Crystal & Case & Functional & Remark & Distance from the attacked Si to the leaving O [Å] & Distance from the attacked Si to the molecule's Cl [Å] & Distance from the molecule's Cl to the transferred H [Å] & Distance from the leaving O to the transferred H [Å] \\
\hline
a-Si$_4$O$_5$N$_2$ & reaction Si-O + HCl → Si-Cl + H-O of one molecule with one Si-O bond, in the pre-reaction complex at one 1.63 Å bond selected for its low-energy transition state, attacked Si coordinated to 3 O and 1 N, leaving O to 2 Si at 131° to that bond & r2SCAN+rVV10 & a learned potential made the glass & 1.63 & 3.74 & 1.30 & 3.44 \\
SiO$_2$ (amorphous, low density) & reaction Si-O + HCl → Si-Cl + H-O of one molecule with one Si-O bond, once the molecule has reacted with one 1.62 Å bond between the attacked Si (bonded to 4 O) and the leaving O (bonded to 2 Si, bond angle 123°), selected for its low transition state & r2SCAN+rVV10 & the glass is a bond-switching model; the attacked bond doesn't fully break & 1.85 & 2.18 & 2.20 & 0.98 \\